Computed values

Calculations on MgMnO$_{2}$ [No. 11] with DFT (PBEsol) yield a cell volume per atom of 10 Å^3/atom.
With r2SCAN meta-GGA, we obtain for W$_{5}$Al [No. 12] a cell volume per atom of 16 Å^3/atom.